Calculated properties

Sc2SbAsSTe5, atomically thin sheet
functional: revTPSS
remark: doubtful: it includes the strain energy of another functional's geometry
mixing enthalpy ΔH_mix with respect to Sc2Sb2STe5 and Sc2As2STe5 in the same 2D structure: 7.536 meV atom⁻¹